First-principles data

Crystal, Case, Method, Remark, O–N bond length [Å], Highest harmonic wavenumber of the defect with the host atoms frozen [cm-1], net Bader charge of that oxygen atom [e], net Bader charge of that nitrogen atom [e]
"nitrogen incorporated in place of oxygen in an amorphous oxide of In, Ga and Zn in the atomic ratio 2:1:3", "charge +1, as N bonded to an O, with O bonded to In at 2.18 Å, In at 2.60 Å, and N bonded to Ga at 1.91 Å, Zn at 1.94 Å, Ga at 1.98 Å", r2SCAN, a learned potential made the glass, 1.488, 853, -0.87, -0.95